C22H20CdN6O10 (P-1, #2) by r2SCAN+rVV10 -> mean electron mass 14.00 m_e
Co6O5F7 (P1, #1) by r2SCAN+U -> mean electron mass 3.20 m_e
InSbP4O14 (Pna21, #33) by r2SCAN -> mean electron mass 1.10 m_e
Ca2RhTaO6 (P21/c) by r2SCAN -> mean electron mass 0.69 m_e